The reaction SiHCl3 → SiHCl2* + Cl* (opening one of the surface's Si-O bonds) on dried amorphous SiO2, with strained, exposed Si and 1.4 free OH per nm² (1.45 nm² cell, gas at 10 Pa) was studied in transition-state theory on rev-vdW-DF2//r²SCAN+rVV10 (remark: this method missed its lab check on sticking probabilities; one patch of a glass that a learned potential made; the product can fall back, so it assumes a further step that takes 1 s; the slab has a lower form), where its log10 of the net rate per site in s⁻¹, ignoring competing reactions (150 °C) equals 0.6, its log10 of the net rate per site in s⁻¹, ignoring competing reactions (250 °C) equals -1.7, its log10 of the net rate per site in s⁻¹, ignoring competing reactions (350 °C) equals -3.5 and its log10 of the net rate per site in s⁻¹, ignoring competing reactions (450 °C) equals -4.8.